Computed values

MACE-MPA-0 (machine-learned potential) predicts that As$_{8}$B$_{2}$Ga$_{5}$In (R3m, rhombohedral) has a V/N of 22.1 Å^3/atom.

HSE06 predicts that Ag7Si (Fm-3m) has a V/N of 17.3 Å^3/atom.